Computed values

A (10-10)-oriented surface of hexagonal SiC in P6_3mc, no. 186 (wurtzite phase, slab thickness 18.6 Å, relaxation in a 1×1 cell, interlayer spacing at the cut 1.77 Å, mixed Si–C termination on both sides, outermost surface C) was studied in r²SCAN, where its outward displacement from the bulk site equals -0.09 Å, its lateral displacement from the bulk site equals 0.07 Å, its Bader charge equals -2.58 e and its shortest C-Si distance equals 1.725 Å.
A (211)-oriented surface of cubic FeAl in Pm-3m, no. 221 (1×1 surface cell, 16.2 Å slab, relaxed, cut dividing one layer's atoms between the Al-terminated and the Fe-terminated face, Al-terminated face, Fe 1.19 Å below the outermost atom) was studied in r²SCAN (remark: a lower, probably false magnetic state was set aside), where its outward displacement from the bulk site equals -0.08 Å, its lateral displacement from the bulk site equals 0.29 Å, its Bader charge equals -2.45 e and its shortest Fe-Al distance equals 2.32 Å.
Within r²SCAN, a (001)-oriented surface of tetragonal TiO2 in P4_2/mnm, no. 136 (rutile structure, 17.7 Å thick slab, 1×1 relaxation cell, cut between planes separated by 1.48 Å, mixed Ti/O termination on both surfaces, Ti site 1.22 Å below the outermost atom) (remark: may depend on the slab's thickness) is found to have an outward displacement from the bulk site of 0.34 Å, a lateral displacement from the bulk site of 0.00 Å, a Bader charge of 2.33 e and a shortest Ti-O distance of 1.848 Å.